Al2GaCu5 (I4/mmm, No. 139)
functional: r²SCAN
electrons per atom (filled shells, Cu 3d): 9.7
band centre from the Fermi level (filled shells, Cu 3d): -3.88 eV
electrons per atom (filled shells, Ga 4s): 1.2
band centre from the Fermi level (filled shells, Ga 4s): -7.57 eV
electrons per atom (filled shells, Ga 4p): 2.9
band centre from the Fermi level (filled shells, Ga 4p): -4.16 eV

LaBa2NaF8 (I-4m2, No. 119)
functional: r²SCAN
electrons per atom (filled shells, Ba 5p): 5.9
band centre from the valence band top (filled shells, Ba 5p): -8.04 eV
electrons per atom (filled shells, La 5d): 0.9
band centre from the valence band top (filled shells, La 5d): -1.53 eV
electrons per atom (filled shells, La 4f): 0.2
band centre from the valence band top (filled shells, La 4f): -0.70 eV

InCaTlCl6 (P-31c, No. 163)
functional: r2SCAN+rVV10
electrons per atom (filled shells, Cl 3p): 5.5
band centre from the valence band top (filled shells, Cl 3p): -1.84 eV

PtBaSb (I41md, No. 109)
functional: r2SCAN+rVV10
electrons per atom (filled shells, Ba 5p): 6.0
band centre from the Fermi level (filled shells, Ba 5p): -13.24 eV
electrons per atom (filled shells, Pt 5d): 9.3
band centre from the Fermi level (filled shells, Pt 5d): -2.83 eV
electrons per atom (filled shells, Sb 5s): 1.7
band centre from the Fermi level (filled shells, Sb 5s): -9.40 eV